Simulation summary

Task: estimate the revPBE result for TeMoO₆ [#87].
Answer: electron effective mass m* 0.32 mₑ

Task: estimate the PBE+D3 result for Al4B3P7 [Cm] (+1% biaxial strain in the (001) plane) (remark: doubtful).
Answer: electron effective mass m* 0.34 mₑ

Task: estimate the PW91 result for ordered Sc₀.₈₇₅In₀.₁₂₅N [#65] (remark: doubtful: the gap is so narrow that the bands may be inverted).
Answer: electron effective mass m* 0.22 mₑ

Q: What does GGA-PBEsol give for PbTi2SnO6 [P4mm] (+1.5% biaxial strain in the (110) plane, other dimensions held) (remark: doubtful)?
A: The electron effective mass m* is 0.95 mₑ.